DFT results

Task: estimate the PET-OMat-S (machine-learned potential) result for Ge3Hf3N8 [P-6].
Answer: bulk modulus 140 GPa

Q: What does DFT (PBEsol) give for GaBiO₃ [R3c] ((0001) biaxial strain, ε∥ = -2.25%, ε⊥ = 0)?
A: The directionally averaged hole effective mass (harmonic mean) is 1.465 m₀, the total energy per atom referenced to zero strain is 16.24 meV/atom and the average in-plane normal stress (+ tensile, − compressive) is -9.623 GPa.